Calculated properties

With r²SCAN, we obtain for a Ga atom (bonded to 4 O; 2.38 Å from the defect) at interstitial H (charge +1; as a hydroxyl; nearest metals Ga at 2.4 Å, Ga at 2.5 Å, Zn at 2.7 Å, Ga at 3.0 Å and Ga at 3.1 Å) in amorphous InGaZnO4 (remark: such values missed their lab check; a learned potential made the glass; the sign means little, as η is near 1) a ⁷¹Ga NMR quadrupolar coupling parameter C_Q of 16.3 MHz and an EFG tensor asymmetry of 0.98.